First-principles data

initially bare cubic TaN(100), after replacing 7.8 N per nm² by O, removal of one surface atom as Ta(g), in-plane supercell area: 0.77 nm2
functional: RPBE//r²SCAN+rVV10
remark: not checked against measurements; a rebuilt layer, which a real surface needn't reach; an upper bound; the starting surface has a lower form
removal energy (at the easiest site found, with any ligands taken from the surface): 10.69 eV

initially bare Al(111), after adsorbing 3.6 I per nm², removal of one surface atom as AlI3(g), 0.83 nm² cell
functional: RPBE//r²SCAN+rVV10
remark: not checked against measurements; an upper bound
removal energy (at the easiest site found, with any ligands taken from the surface): 0.84 eV